Simulation summary

formula  functional  remark  C11 [GPa]  C12 [GPa]  C44 [GPa]  polycrystalline shear modulus in the Voigt-Reuss-Hill approximation [GPa]  Young's modulus (Voigt–Reuss–Hill average) [GPa]  ν (Hill average)  measured
bcc Co  DFT (PBE)  doubtful: the cell is unstable against strain in DFT  181.3  208.3  130.5  46.67  130.1  0.393  Co (hcp, P63/mmc): shear modulus = 76.4 GPa; Co (phase not stated): Poisson's ratio = 0.31 (polycrystal, derived from measured elastic moduli); Co (α (hexagonal), P63/mmc): Young's modulus = 215 GPa (293 K)